Simulation summary

crystal	case	theory	remark	IR intensity per cell summed over both in-plane directions [km/mol]
hydroxylated α-cristobalite SiO$_{2}$(101) (single silanols, 4.9 OH/nm²)	band of the bend of OH bonded to Hf (mixed with the torsion of OH bonded to Hf; one mode per cell) at the reacting site after the step O-HfBr3* + H2O → O-HfBr2(OH)* + HBr (earlier: HfBr4 binds at O-H and loses Br as HBr), cell covering 1.6 square nanometres	PBEsol	not checked against measurements; the product may have lower forms; less sure, as it couples to atoms that were held; rough, from few k-points	19